Simulation summary

bare Mo(110), MoO2Cl2 adsorbed on a full inhibitor layer of 1,3-diisopropylimidazol-2-ylidene (bound by IiPr → C9H15N2* + ½ H2; 2.0 per nm²), 1.54 nm² cell
functional: r2SCAN+rVV10
remark: the adsorbed precursor is ionized, so this holds only at about one per cell; the reference layer relaxed to a lower form
shortest Mo–H distance between the molecule and an inhibitor (Mo in the molecule, H in the inhibitor): 2.83 angstrom
Mo height of the precursor above the pristine layer's top heavy atom: 0.6 angstrom
net molecular charge in the adsorbed state (Bader partitioning): -0.80 e

bare tungsten(110), MoOF4 adsorbed on a full inhibitor layer of butanethiol (bound by BuSH → C4H9S* + ½ H2; 6.1 per nm²), surface cell area 1.48 nm²
functional: r2SCAN+rVV10
remark: the adsorbed precursor is ionized, so this holds only at about one per cell
shortest Mo–H distance between the molecule and an inhibitor (Mo in the molecule, H in the inhibitor): 2.79 angstrom
Mo height of the precursor above the pristine layer's top heavy atom: 2.6 angstrom
net molecular charge in the adsorbed state (Bader partitioning): -0.61 e

amorphous SiO2 surface with an OH density of 4.1 nm⁻², MoO2Cl2 adsorbed on a full inhibitor layer of octylphosphonic acid (bound by OctPO3H2 + OH* → PC8H18O3* + H2O; 4.1 per nm²), surface cell area 1.45 nm²
functional: r2SCAN+rVV10
remark: one patch of a glass that a learned potential made; the slab has a lower form
shortest Mo–H distance between the molecule and an inhibitor (Mo in the molecule, H in the inhibitor): 3.14 angstrom
Mo height of the precursor above the pristine layer's top heavy atom: 0.0 angstrom
net molecular charge in the adsorbed state (Bader partitioning): -0.01 e